Calculated properties

Sc3CNF2 (P21/m, No. 11), compare: mixture; RPBE; GGA-RPBE atomic volume 14.76 Å³ per atom; RPBE enthalpy of formation ΔHf at 0 K -2.172 eV per atom
Sc(OH)2Br (Cc, No. 9); r2SCAN+rVV10; formation energy per atom -2.06 eV per atom
LiMn2Ge (P4/mmm, No. 123); r²SCAN; mean atomic volume 14.4 Å³ per atom
WMoO6 (Pmc21, No. 26), compare: mixture; RPBE; GGA-RPBE atomic volume 16.59 Å³ per atom; RPBE enthalpy of formation ΔHf at 0 K -1.891 eV per atom